Task: estimate the PBEsol on HSE06 geometries result for the Pd_Ga defect in hexagonal gallium(III) nitride (charge +1, spin 1, about C3v symmetry, nucleus: Ga with 4 N at 1.94 to 1.99 Å, 5.14 Å from the atom with the most spin).
Answer: ⁶⁹Ga quadrupolar coupling constant CQ 9.08 MHz and integrated spin magnetization in the atom's Voronoi volume 0.000 electrons